Computed values

Formula	Space group	Theory	Remark	Theoretical E_CBM − E_VBM over the mesh k-points only (may exceed the true Eg, taken as 0 if below 0.1 eV) [eV]
Sn2TmV2	Pbcm, orthorhombic	PBE	4f levels left out	0.00
CoF7GaK2	Imma, orthorhombic	r2SCAN	-	1.77